compound; symmetry; theory; remark; mixing energy relative to ZrSe3 and TiSe3 in the P21/m structure [meV atom⁻¹]
Ti3ZrSe12; Cm; MACE-MPA-0 (machine-learned potential); doubtful: it includes the strain energy of another functional's geometry; 6.882